{"compound": "β-Si3N4(0001) with 6.0 NH2 and 6.0 NH per nm²", "system": "surface N atom (bonded to 2 H, and to C of the adsorbate; 1.7 Å above the adsorbate-free surface's top heavy atom) beside reacted MeCHO (turned into C2H6NO (with NH2 from the slab, on Si)), coverage 0.67 per nm²", "method": "r2SCAN+rVV10", "remark": "other products may be lower", "length of the shortest nitrogen–hydrogen bond [Å]": 1.01, "longest N–H bond length [Å]": 1.02, "distance from surface N to the bonded C atom of the adsorbate [Å]": 1.44}